DFT results

crystal	system	theory	remark	closest P-Si separation at the solute atom [Å]	closest P-Ti separation at the solute atom [Å]	closest P-Mo separation at the solute atom [Å]	Bader charge of the P solute [e]	Voronoi atomic volume of segregated P [Å3]
tetragonal MoSi₂(110) ∥ Ti(0001) coincidence interface with P on an Mo site	preferred site, one solute per 0.71 nm², interface cell of 4:9 surface cells, relative rotation 0.1°, strain applied to Ti 2.8% and 2.5%	r2SCAN	an idealized interface, with no sites tried inside the Ti	2.27	2.47	2.76	-1.43	14.9